First-principles data

At the PBEsol level, monoclinic Al5N2AsSb2 [Cm] shows a mean atomic volume of 18.4 Å3/atom. According to HSE06, tetragonal GaYLa2 [P4/mmm] has a ΔE_f of -0.28 eV atom⁻¹. At the PBEsol level, trigonal InPdAu2Sb [P3m1] shows a Drude ħω_p (rms average over x, y and z) of 5.779 eV, a Drude ħω_p (ab-plane component) of 6.189 eV, a bare c-axis plasma frequency ω_p,c of 4.856 eV, a product of resistivity and electron mean free path, averaged over directions of 12.58 10⁻¹⁶ Ω m², a (ρλ)_ab of 11.51 10⁻¹⁶ Ω m² and a ρ_0λ along c of 15.45 10⁻¹⁶ Ω m². According to r²SCAN, trigonal Hg2MgS3 [P3m1] has a ΔE_f of -0.70 eV atom⁻¹. At the MACE-MPA-0 (machine-learned potential) level, Pb3GeO8 [R-3] shows a G_VRH of 64.95 GPa, an isotropic Young's modulus in the Voigt–Reuss–Hill (VRH) scheme of 170.7 GPa, a max. Γ phonon freq. (computed cell) of 559.5 1/cm, a ν_H of 0.314, a speed of sound (longitudinal, polycrystalline) of 5.087 km s⁻¹ and an isotropic aggregate V_S of 2.650 km s⁻¹. At the PBEsol level, Au2Ni2AsP [P4mm] shows a D(E) averaged from about 0.2 eV below to about 0.2 eV above E_F of 0.582 states/eV per atom, a Drude ħω_p (rms average over x, y and z) of 5.485 eV, a Drude ħω_p (ab-plane component) of 5.696 eV, a bare c-axis plasma frequency ω_p,c of 5.035 eV, a product of resistivity and electron mean free path, averaged over directions of 9.435 10⁻¹⁶ Ω m² and a (ρλ)_ab of 8.880 10⁻¹⁶ Ω m². At the r²SCAN level, trigonal Al2GaP2As [P3m1] (pressurized to 1.5 GPa) shows a mean atomic volume of 20.8 Å3/atom. According to r2SCAN+SOC, Ba3NAs [P63/mmc] has a computed lowest direct bandgap of 1.083 eV. At the HISS+SOC level, tetragonal AgTaZr [P4/nmm] shows a computed energy band gap of 0.00 eV. At the r²SCAN level, monoclinic HfK2F4Br2 [C2/m] shows a crystal density of 3.398 g/cc, a mean nearest-neighbour (NN) spacing of 2.278 Å, a lattice parameter along the a axis of 15.82 Å, a lattice constant b of 5.684 Å, a c lattice constant of 5.545 Å and a conventional unit cell angle β of 105.2 degrees. At the BEEF-vdW level, tetragonal W5HfTa2 [P-4m2] shows a mean atomic volume of 17.1 Å3/atom. At the r²SCAN level, trigonal barium disilicide (pressurized to 6 GPa) shows an electrical resistivity at 300 K of 24.9 uOhm cm. At the PBEsol+U+D3(BJ)-ATM level, cubic Zn3BeTe4 [P-43m] shows a total (electronic + ionic) dielectric constant of 10.3. According to optB88-vdW, monoclinic Cu2AuAg2 [Cm] has a D(E) averaged from about 0.4 eV below to about 0.4 eV above E_F of 0.277 states/eV per atom. At the PBEsol+SOC level, Heusler SnFe2Ti [Fm-3m] (shear strain of +1.8% between the [001] and [110] directions) shows a D(E) averaged from about 0.2 eV below to about 0.2 eV above E_F of 0.268 states/eV per atom and a mean Fermi velocity ⟨v_F⟩ of 1.520 10⁵ m/s. At the HSE06 level, trigonal Mo2GaInO8 [P-3m1] shows a computed lowest direct bandgap of 4.148 eV. At the PBEsol level, tetragonal GaAu2MgCa [I-4m2] shows a mean atomic volume of 20.8 Å3/atom. According to HSE06, monoclinic Al3NPSb [Cm] has a D(E) averaged from about 0.4 eV below to about 0.4 eV above E_F of 0.090 states/eV per atom. According to vdW-DF, trigonal ReNb2ZrS8 [P3m1] ((0001) in-plane biaxial strain of +1.6%) (remark: doubtful: a missing or small moment may come from starting with too little spin, or none) has a magnetic moment of 0.00 μ_B/atom. According to PBEsol+DMFT, Sr2Co3Ge [R-3m] has a long-time d-shell moment in the paramagnet (maximum over sites) of 0.508 μ_B, a largest instantaneous d-shell magnetic moment of 1.431 μ_B and a QP mass enhancement of 1.985. According to r²SCAN, monoclinic InTl2KF4 [Pm] has a m_h* (harmonic average over directions) of 1.989 mₑ and a max. Γ phonon freq. (computed cell) of 306.4 1/cm. According to r²SCAN, tetragonal Ti3VC2N2 [P4/mmm] has a mean atomic volume of 9.5 Å3/atom. At the HSE06 level, rhombohedral GaPtCa2O6 [R-3] (pressurized to 16 GPa) (remark: without LO-TO splitting) shows an ω_max(Γ) of 853 1/cm. At the r2SCAN+D3(BJ)-ATM level, Cs2BaPtO4 [I-4m2] shows a mean atomic volume of 20.2 Å3/atom. According to vdW-DF-cx, trigonal GaIn2Sb3 [P3m1] has a D(E) averaged from about 0.2 eV below to about 0.2 eV above E_F of 0.044 states/eV per atom. According to rev-vdW-DF2, rhombohedral Re4S4Te3Se [R3m] has a mean atomic volume of 21.1 Å3/atom. According to optB88-vdW, orthorhombic AlCoRu [Cmcm] ((001) in-plane biaxial strain of -1.6%) has a D(E) averaged from about 0.2 eV below to about 0.2 eV above E_F of 1.037 states/eV per atom, a spin polarisation in the vicinity of the Fermi level of -24.35 % and a largest on-site spin moment of 1.449 μ_B. According to r2SCAN+rVV10, triclinic MoN2F4 [P-1] (uniaxial strain ε = -1.6% along [100]) has a frequency of the lowest Γ-point optical mode (negative values denote imaginary frequencies) of 31.67 1/cm. According to PET-OMat-S (machine-learned potential), monoclinic Zn2BaCs2Se3S [Cm] (remark: without LO-TO splitting) has an ω_max(Γ) of 254 1/cm. According to PBEsol, rhombohedral Zn2Hg2CdO5 [R3m] has a mean atomic volume of 14.7 Å3/atom. According to HSE06, trigonal Ga3AsSb2 [P3m1] (pressurized to 6 GPa) (remark: doubtful) has a computed energy band gap of 0.29 eV. At the HSE06 level, cubic Y3ZnN [Pm-3m] (remark: without LO-TO splitting) shows an ω_max(Γ) of 365 1/cm.